atomic I adsorbed on Si-terminated C54-TiSi2(111) precovered with 5.9 I per nm², lateral cell area: 1.36 nm²
functional: r²SCAN+rVV10//rev-vdW-DF2
remark: the same calculation in rev-vdW-DF2 missed its lab check on clean surfaces; the surface itself rearranges; the layer has a lower arrangement that the search missed
E_ads (negative if bound): -2.04 eV
coverage-induced change in adsorption energy from the clean surface (positive if weaker): 0.41 eV